Q: What does mBJ give for Cd2TiO4 (space group P4_322)?
A: The median energy of the optical transitions is 7.011 eV.

Task: estimate the HSE06 result for Sr2Te3Se3 (space group Cm).
Answer: median energy of the optical transitions 3.914 eV and energy of mixing from SrTe3 and SrSe3 in the P-421m structure -37.38 meV/atom

Task: estimate the LC-ωPBE result for AuCuS4 (space group P2/c).
Answer: median energy of the optical transitions 8.547 eV

Q: What does GW (G0W0 from r²SCAN) give for CuBC4N4 (space group P-43m)?
A: The median energy of the optical transitions is 9.538 eV.

Q: What does GGA-PBEsol give for Sc2TaNbO8 (space group P2)?
A: The median energy of the optical transitions is 6.803 eV and the energy of mixing from ScTaO4 and ScNbO4 in the Pnc2 structure is 0.883 meV/atom.

Task: estimate the r²SCAN result for AgScO2 (space group C2/m).
Answer: median energy of the optical transitions 5.976 eV

Task: estimate the DD-r²SCANH result for BaAu2SiS2Se2 (space group P21212).
Answer: median energy of the optical transitions 6.427 eV

Q: What does HSE06 give for SrIn2S4 (space group I422)?
A: The median energy of the optical transitions is 7.029 eV.

Task: estimate the TASK result for Na4Cd4P2BiSb (space group Pm) (remark: doubtful: so small a gap may close between the k-points).
Answer: median energy of the optical transitions 3.784 eV

Task: estimate the HSE06 result for Ca4Cd2AsPSb2 (space group Cm).
Answer: median energy of the optical transitions 3.803 eV

Task: estimate the r²SCAN+rVV10 result for Sn4Se3S (space group Cm).
Answer: median energy of the optical transitions 2.713 eV and energy of mixing from SnSe and SnS in the Cmcm structure 0.698 meV/atom

Q: What does HSE06 give for PbCdSnSe3 (space group C2)?
A: The median energy of the optical transitions is 3.214 eV.